We ran r2SCAN on Pd at an Ta site in a-Ta50C25N25 (mean across local environments, one per site) (remark: a learned potential made the glass) and found that its net Bader charge of Pd is -0.28 e, its volume assigned to palladium by Bader partitioning of the charge density is 17.0 Å3, its Pd magnetic moment is 0 μB and its dNN of Pd is 2.15 Å.